Computed values

| formula | space group | system | functional | remark | result |
|---|---|---|---|---|---|
| TiSi<sub>2</sub> (titanium disilicide) | Cmcm | Sb substituting for Ti | r2SCAN | - | Sb Bader charge 0.27 e; magnetic moment on the Sb atom 0 μB; defect relaxation volume 19.7 Å3; minimum Sb-Si distance 2.64 angstrom |
| breaking of the Ti-O bond in a cluster model of TiO<sub>2</sub>, Ti(OH)<sub>3</sub>-OTi(OH)<sub>3</sub>, on reaction with HF<sub>2</sub>⁻ in the aqueous phase | - | 3 further explicit waters, etchant at 1 mol/L, a path on which the metal first binds the new group | ωB97M-V/C-PCM//B3LYP-D4 | this method missed its lab check; the metal has fewer neighbors than in many solids, so may react far more easily than its film; the metal may hold too few waters; ωB97M-V's barriers on metals are below measured ones; forms with a further bridge, which can be much lower, were left out | Δ‡G at 25 °C (greatest increase from the reactants or any preceding local minimum) 29.1 kJ/mol; log₁₀(k<sub>TST</sub>/s⁻¹) per bond (25 °C, [etchant] = 1 M) 7.7 |
| W2N | I41/amd | interstitial Mn | r2SCAN | - | Mn Bader charge -0.04 e; magnetic moment on the Mn atom 0 μB; defect relaxation volume 16.9 Å3; minimum Mn-N distance 2.07 angstrom; minimum Mn-W distance 2.19 angstrom |
| single H atom bound to the Al/Ir-terminated IrAl(110) slab already carrying 15.6 extra Ir adatoms per nm² | - | 1.02 nm² cell | rev-vdW-DF2 | - | minimum bond length from adsorbed-species hydrogen to surface iridium 1.74 angstrom |
| the aqueous cleavage of the Si-N bond of Si(OH)3-NHSiH3 (a cluster model of silicon nitride) by HF | - | 2 further explicit waters, etchant at 1 mol/L, associative path | ωB97M-V/SMD//B3LYP-D4 | this method missed its lab check | reactant-complex free energy at 25 °C, referenced to the free reactants 22.1 kJ/mol; activation free energy from the separated reactants to the first transition state (Si–F bond formation) at 25 °C 56.0 kJ/mol; ΔG(INT) vs. separated reactants (adduct, 25 °C) -13.9 kJ/mol; Gibbs free energy change ΔG on going from the separated reactants to the second TS (Si–N scission) at 25 °C -1.1 kJ/mol; ΔG<sub>PC</sub> relative to isolated reactants (T = 25 °C) -34.6 kJ/mol |
| hydroxylated α-Al<sub>2</sub>O<sub>3</sub>(0001) (15.3 bridging OH/nm²) | - | surface O atom (bonded to H and 2 Al, and to Mg of the adsorbate; level with the adsorbate-free surface's top heavy atom; one of 3 alike) beside intact adsorbed Mg(EtCp)2, coverage 0.73 per nm² | r²SCAN ΔSCF on r²SCAN+rVV10 geometries | its lab check passed, but had no case like this; partly dissociated, with a bond stretched by over 18% | E<sub>B</sub>(O 1s) (adsorbate-free surface E<sub>vac</sub> = 0, calibrated to one experimental line) 536.02 eV; O 1s BE shift from the substrate signal 1.78 eV; initial-state contribution to the substrate-referenced oxygen 1s binding-energy shift 1.14 eV; O 1s XPS shift due to final-state effects, measured from the substrate's own peak 0.64 eV |
| amorphous Ga<sub>2</sub>O<sub>3</sub> | - | O atom (bonded to 4 Ga; to 3 Ga without the defect; 3.07 Å from the defect) at an O vacancy with one H 2.5 Å away (charge -1; as H on metal; the missing O was bonded to 3 Ga; the metals nearest to the vacant site are Ga at 1.1 Å, Ga at 1.6 Å, Ga at 2.5 Å, Ga at 3.1 Å and Ga at 3.4 Å) | r2SCAN | not checked against measurements; a learned potential made the glass; metals trap two of the electrons; without the cell's charged background, about 0.2 eV higher per unit of positive charge; with the core hole its sign may differ | O 1s binding energy shift in the initial-state approximation, relative to the O mean in the pristine film 0.57 eV; defect-induced initial-state shift in the O 1s binding energy of the same atom 0.48 eV |
| a shorted capacitor of wurtzite GaN (0001) between LaO-ended LaNiO3(001) electrodes | - | 8 cation planes thick, cubic perovskite LaNiO3 strained to fit the film, single domain | spin-polarized r²SCAN+rVV10 on geometries relaxed without spin | the same calculation in HSE06 missed its lab check; an electrode reconstructed; an interface reacted; in GaN, electron barriers came out too high and hole barriers too low | n-type Schottky barrier with polarisation pointing away from the interface 1.47 eV; Φ<sub>n</sub> (P pointing toward the interface) 0.52 eV; E<sub>F</sub> − E<sub>V</sub> at the interface that the polarisation points away from 0.87 eV; hole barrier height for polarization directed toward the interface 1.81 eV |